DFT results

At the PBEsol level, zinc-blende copper monoxide shows a calculated density of 5.906 g/cm^3, a mean distance to the closest neighbouring atom of 1.937 Å, a unit-cell edge length a of 4.472 Å and a smallest separation between any copper atom and another atom of 1.937 Å. When CuO (C2/c) is measured, the density is 6.48 g/cm³. At the PBE+D3(BJ) level, NbSn3Te8 (P-6m2) shows a calculated density of 7.030 g/cm^3, a mean distance to the closest neighbouring atom of 2.973 Å, a unit-cell edge length a of 3.954 Å, a cell length c of 25.65 Å and an average nearest-neighbor distance at the 3-coordinate Te site of 2.986 Å. At the PBEsol level, MnS (manganous sulfide) (P6$_3$/mmc) shows a calculated density of 5.387 g/cm^3, a mean distance to the closest neighbouring atom of 2.377 Å, a unit-cell edge length a of 3.303 Å, a cell length c of 5.678 Å and an average nearest-neighbor distance at the 6-coordinate S site of 2.377 Å. Experimentally, MnS (Fm-3m) has a density of 3990 kg/m³ (298 K). At the r2SCAN level, VTaSi4 (C2/m) shows a calculated density of 7.005 g/cm^3, a mean distance to the closest neighbouring atom of 2.575 Å, a unit-cell edge length a of 8.577 Å, a b-axis length of 3.201 Å, a cell length c of 6.401 Å and an angle β between the conventional lattice vectors a and c of 111.8 °. At the LDA level, PbBe2Ge2 (P4/nmm) shows a calculated density of 7.559 g/cm^3, a mean distance to the closest neighbouring atom of 2.507 Å, a unit-cell edge length a of 4.047 Å, a cell length c of 9.937 Å and an average nearest-neighbor distance at the 16-coordinate Pb site of 3.146 Å. According to PBEsol, rutile tungsten(IV) oxide has a calculated density of 10.92 g/cm^3, a mean distance to the closest neighbouring atom of 1.964 Å, a unit-cell edge length a of 4.956 Å, a cell length c of 2.673 Å and an average nearest-neighbor distance at the 6-coordinate W site of 2.014 Å. Experiment gives WO2 (P21/c) a density of 10.8 g/cm³. According to PBE+D3(BJ), In4TeSeS2 (P3m1) (remark: doubtful) has a calculated density of 5.239 g/cm^3 and a cell length c of 16.52 Å. According to PBEsol, ZrN (zirconium(III) nitride) (P-6m2) has a calculated density of 7.281 g/cm^3, a mean distance to the closest neighbouring atom of 2.298 Å, a unit-cell edge length a of 3.099 Å, a cell length c of 2.886 Å and a smallest separation between any zirconium atom and another atom of 2.298 Å. Measurements on ZrN (fcc, Fm-3m) find a density of 7.32 g/cm³.